HISS gives CaPtSn2Si (I4mm) a density of states within about 0.2 eV of the Fermi level of 0.179 states/eV per atom.

r2SCAN+rVV10 predicts that Ta2V2C3 (R3m) (on the lattice of Ta2Nb2C3) has a density of states within about 0.2 eV of the Fermi level of 0.479 states/eV per atom.

TPSS predicts that Ti2Cr (Cmcm) has a density of states within about 0.2 eV of the Fermi level of 1.378 states/eV per atom.

DFT (LDA) gives HfNb (Fd-3m) a density of states within about 0.2 eV of the Fermi level of 1.573 states/eV per atom and a mean Fermi velocity of 4.441 10⁵ m/s.